DFT results

cubic CaHgSi (space group F-43m) (temperature: 300, mass of: Hg, mass: 112.4) was studied in Boltzmann equation in PET-MAD, on a structure that the potential relaxed and DFT didn't, with Hg's mass set to 112.4, where its MLIP-BTE average phonon linewidth normalized by frequency at 300 K with mass substitution on one element equals 9.48 %.
Within Boltzmann equation in PET-OMat, on a structure that the potential relaxed and DFT didn't, with Pt's mass set to 106.4, CuPtO2 (space group Pmna) (temperature: 300, mass of: Pt, mass: 106.4) is found to have a MLIP-BTE average phonon linewidth normalized by frequency at 300 K with mass substitution on one element of 1.10 %, a proportion of lattice thermal conductivity due to intermode tunnelling at 300 K (Boltzmann transport, ML interatomic potential, modified mass for one element) of 0.64 %, a proportion of heat-carrying phonon scattering due to 4-phonon interactions at 300 K (Peierls-Boltzmann equation, machine-learning force field, one element assigned a different mass) of 12.2 % and a mean free path Λ_50 at which the normalized cumulative κ_lat reaches 0.5 (BTE with an ML potential, one element's mass modified, T = 300 K) of 80.3 nm.